First-principles data

| Crystal | Symmetry | System | Method | Remark | Result |
|---|---|---|---|---|---|
| Cl substituting for Cu at the coincidence interface of Al-terminated θ-CuAl2(001) with Ti(0001) | - | one solute atom per 1.08 nm², matched at 3:15 surface cells, rotated by 15°, Ti strained by 0.1% and -3.6% | DFT-PBEsol | not checked against measurements; an idealized interface, with no sites tried inside the Ti; the partner has distorted; may depend strongly on the coverage; the interface was relaxed in a higher electronic state; the solute relaxes over 1 Å off that site | segregation energy from its most stable form, off the lattice sites beside an empty Cu site, in bulk CuAl2 (negative if bound) (most stable site) -2.48 eV |
| amorphous SiO2 with an amorphous Al2O3 overlayer | - | Si atom (bonded to 4 O at 1.59 to 1.64 Å; bonded to the added O; 1.8 Å into the amorphous SiO2 from the interface) at interstitial O (charge 0; 0.4 Å into the amorphous SiO2 from the interface) in a stack | HSE06 ΔSCF | atoms' shifts narrowly missed their lab check; one small model of the interface; includes a wider rearrangement of the stack; atoms move off their sites; a lower structure may be missing; the frozen core made Si's shifts 12% too large in test molecules | Si 2p binding energy shift relative to the average inside the defect-free amorphous SiO2 -0.42 eV |
| fluorine-terminated (101) surface of α-cristobalite SiO2 with 4.9 F atoms/nm² | - | C atom (bonded to 3 H and C; C-C 1.52 Å) of intact adsorbed Hf(NEtMe)4, surface concentration Γ = 0.61 nm⁻² | r2SCAN+rVV10 | - | d_C-H 1.09 Å; height z (z = 0 at the top heavy atom of the adsorbate-free surface) 1.0 Å |
| the aqueous cleavage of the Ge-N bond of GeF3-NHGe(OH)3 (a cluster model of the oxidised surface of a nitride of Ge) by F⁻ | - | 3 further explicit waters, etchant at 1 mol/L, an alternative to the lowest path found, associative path | LC-ωPBE-D3(BJ)/SMD//B3LYP-D4 | this method missed its lab check | Gibbs energy of activation at 25 °C taken as the largest increase from the reactants or any preceding minimum 51.8 kJ/mol |
| Mo(CH3C(CH2)(CH3)N)((CH3)3CN)(N(CH3)2)2 adsorbed on Mo/Si-terminated tetragonal MoSi2(110) | - | - | rev-vdW-DF2 | - | Bader net charge Q_ads -1.70 e; Δφ on adsorption at 1.61 nm² per adsorbate -0.82 eV; upper end of the adsorbate's harmonic vibrational spectrum 3076 cm⁻¹ |
| amorphous In-Sn-Zn oxide (In:Sn:Zn = 3:1:2) | - | - | DFT-r2SCAN | a learned potential made the glass | mean In–O bond length 2.190 Å; mean Sn–O bond length 2.082 Å; mean Zn–O bond length 2.032 Å |
| CO2 adsorbate on Al/Cu-terminated θ-phase CuAl2(101) | - | - | r2SCAN+rVV10//rev-vdW-DF2 | the same calculation in rev-vdW-DF2 missed its lab check | binding energy to the surface (negative if bound) -0.84 eV; formation energy taking H2O(g), CH4(g) and H2(g) as reference states 1.48 eV |
| subsurface interstitial Si under the Pt(111) surface | - | 2.1 Si atoms/nm², most stable site up to 2.15 Å deep | rev-vdW-DF2 | metastable, as a structure with a displaced host atom lies lower | height h of Si above the top atoms of the bare surface -0.64 Å; shortest d(Si–Pt) 2.27 Å; Bader effective charge of Si 1.99 e |
| amorphous In-Ga mixed oxide with a molar In-to-Ga ratio of 2:1 | - | Ga atom (bonded to 4 O at 1.81 to 1.87 Å), quenched sample no. 6, free of defects | r2SCAN with semicore states | such values missed their lab check; a learned potential made the glass | nuclear quadrupole coupling constant C_Q of ⁷¹Ga 16.8 MHz |
| polar Pca2₁ phase of HfO2 with 6.25 cat.% Lu and compensating vacancies on 1.56% of O sites | - | in-plane lattice fixed to the polar phase's (001) plane at -2% biaxial strain, most stable orientation of this phase, one Hf30Lu2O63 special quasirandom structure | HSE06 on r2SCAN+rVV10 geometries | not checked against measurements | total energy difference with respect to the Pca2_1 ferroelectric film -35.1 meV per formula unit |
| AP-stacked MgBr2-on-ZrSe2 bilayer in the AbC CbA registry | - | stacking written from the bottom layer up, anion sites capitalized, lattice mismatch fully accommodated by strain | optB86b-vdW | not checked against measurements; sensitive to the choice of valence shells | total energy relative to the AbC AcB stacking 64.93 meV per unit cell; perpendicular distance between facing atomic planes of neighbouring layers 3.733 Å |
| orthorhombic IrSi | Pnma, orthorhombic | Cd_Si defect, element-rich limits at μ_i = μ_i(pure element) or where a vacancy formation energy reaches zero, other compounds neglected | PBEsol on r2SCAN geometries | not checked against measurements | defect formation energy of dissolved Cd, Ir-rich chemical potentials, bulk Cd reference 1.35 eV; defect formation energy of dissolved Cd, Si-rich chemical potentials, bulk Cd reference 2.81 eV |